With LAK on r²SCAN geometries, we obtain for an O atom (bonded to 2 In and 1 Zn; 3.32 Å from the defect) at an O vacancy holding one H (charge -1; as H on metal; the missing O was bonded to 4 In; nearest metals In at 1.9 Å, In at 2.0 Å, In at 2.5 Å, In at 2.7 Å and Ga at 3.6 Å) in low-density a-InGaZnO₄ model with ρ = 5.53 g·cm⁻³ (remark: such values missed their lab check; a learned potential made the glass; metals trap two of the electrons, and in HSE06 such forms are almost never as stable as charge +1; includes a lasting rearrangement of the glass) a quadrupole coupling C_Q of ¹⁷O of 4.29 MHz.
Calculations on the gas-phase F-loss channel [CF₃CHFCF₃]⁺ → [CF₃CHCF₃]⁺ (isomerized) + F (parent molecule: 1,1,1,2,3,3,3-heptafluoropropane) with ωB97M-V//ωB97X-D3(BJ) (remark: not checked against measurements) yield a dissociation energy at 0 K of 1.67 eV.
Calculations on an N dangling bond bonded to two Si and one Ga, close to the interface of Si₃N₄ on polar Al₀.₂₅Ga₀.₇₅N faces (1.1 Å into the amorphous Si3N4 from interface 1, the metal face, (0001), of Al0.25Ga0.75N against Si3N4, total charge 0, reaction: N-H + H′2 → N-H′ + HH′) with HSE06 (remark: one path at one site in one model; an end point may not be fully relaxed; not checked against measurements) yield an energy of the final state relative to the neutral passivated site alone and H2 in the gas of 1.76 eV.
With DD-PBE0 on HSE06 geometries, we obtain for a pair made of O-site Cl and H at an interstitial site (Cl_O–Hᵢ) in α-alumina (charge +1, spin 1/2, about C1 symmetry, nucleus: O with 4 Al at 1.84 to 1.98 Å and 1 H at 2.01 Å, 2.01 Å from the atom with the most spin) (remark: this charge is never the stable one) an isotropic ¹⁷O hyperfine coupling a of -36.5 MHz, an axial ¹⁷O hyperfine coupling b (A∥ = a + 2b) of -9.12 MHz, a quadrupole coupling eQVzz/h of ¹⁷O of 2.11 MHz and a net spin on the atom (in its Voronoi cell) of 0.049 electrons.
Calculations on the surface reaction Ir(CH₂CHCH₂)₂(CH₂CCH₂)_ads → Ir(CH₂CHCH₂)₂_ads + CH₂CCH₂_ads over Ir(111) with r²SCAN+rVV10//rev-vdW-DF2 (remark: the same calculation in rev-vdW-DF2 missed its lab check; only an estimate, as no saddle converged; further bonds break past the saddle; the top lies below the separated reactants or products) yield an activation barrier from the adsorbed reactant of -0.01 eV.
Calculations on an O atom (bonded to 2 In and 2 Zn; 2.99 Å from the defect) at an O vacancy holding two H (charge +2; as one H on metal and a hydroxyl; the missing O was bonded to 2 In and 2 Zn; nearest metals Zn at 1.8 Å, Zn at 2.3 Å, In at 2.5 Å, In at 2.6 Å and Zn at 2.8 Å) in amorphous In-Zn mixed oxide with a molar In-to-Zn ratio of 1:3 with r2SCAN (remark: not checked against measurements; a learned potential made the glass; without the cell's charged background, about 0.2 eV higher per unit of positive charge; with the core hole its sign may differ) yield an initial-state O 1s binding-energy shift (relative to its element's mean in the defect-free film) of 0.18 eV and an initial-state O 1s binding-energy shift (relative to the same atom without the defect) of 0.00 eV.
With ωB97X-D3(BJ), we obtain for gaseous SiMe2(CF3)⁻ (singlet, anion of: dimethyl(trifluoromethyl)silicon) a shortest Si-C distance (center to ligand) of 1.940 Å, a longest Si-C distance (center to ligand) of 1.991 Å, a smallest C-Si-C angle of 95 degrees and a largest C-Si-C angle of 99 degrees.
With r²SCAN-D4/SMD//B3LYP-D4, we obtain for Si–O scission in Si(OH)₂F-OH by HF(aq) (3 further explicit waters, etchant at 1 mol/L, an alternative to the lowest path found, associative path) (remark: this method missed its lab check) a Gibbs energy barrier at 25 °C (largest rise from the reactants or any minimum reached first) of 37.4 kJ/mol.
Calculations on the recoil ejection of SiCl from the surface of Si(111) with an on-top H monolayer (one per top Si) plus an additional 0.9 HCl per nm² (kick along the outward normal to the group SiCl as a whole, which has 3 Si-Si bonds to the surface and whose Si lies 2.24 Å below the highest atom, 1.15 nm² cell at 0 K, one trajectory after a recoil of 9.623 eV) with r²SCAN molecular dynamics yield a rise of the SiCl (at 9.68 fs) of 0.51 Å, a rise of the SiCl (at 20.16 fs) of 1.02 Å, a rise of the SiCl (at 33.91 fs) of 1.56 Å, a rise of the SiCl (at 49.29 fs) of 2.04 Å, a rise of the SiCl (at 69.09 fs) of 2.55 Å and a rise of the SiCl (at 93.29 fs) of 3.02 Å.
With a collision-limit estimate on ωB97M(2)//PBE0-D3(BJ), we obtain for the gas-phase reaction SiH2(NEt2)2 → SiH2(NEt2) + NEt2 (remark: not checked against measurements) a log10 of an upper bound on the high-pressure rate constant in s⁻¹ (200 °C) of -22.5, a log10 of an upper bound on the high-pressure rate constant in s⁻¹ (300 °C) of -14.9 and a log10 of an upper bound on the high-pressure rate constant in s⁻¹ (400 °C) of -9.6.
Calculations on the second transition state in the aqueous cleavage of the Si-O bond of Si(OH)F2-OSiH3 (a cluster model of SiO2) by OH⁻ with N(CH3)4⁺ (3 further explicit waters, etchant at 1 mol/L, its parts already together, associative path; at this point: Si-O breaks) with B3LYP-D4/C-PCM yield a Si-O distance (bond to the leaving group) of 2.552 Å and a magnitude of the imaginary frequency of 110 cm-1.
Calculations on AlCl3 adsorbed on fluorinated MgO(111), with 13.1 bridging F per nm² (coverage 1.09 per nm², intact) with ωB97M-V//r²SCAN+rVV10 (remark: not checked against measurements) yield an adsorption energy (against half a free Al2Cl6 molecule) of 0.06 eV.